Q: What does TASK give for Zn replacing Hf near the interface of an amorphous HfO₂ layer on amorphous In₃GaZn₂O₈ (2.0 Å into the amorphous HfO2 from interface 1, at a site bonded to 8 O) (remark: one site in one model; one charge is only metastable; includes a wider rearrangement of the stack; involves a charge at which the stack's own anions bond to each other; the same calculation in HSE06 missed its lab check)?
A: The transition level above valence band of amorphous In3GaZn2O8 (+1/0) is -0.16 eV.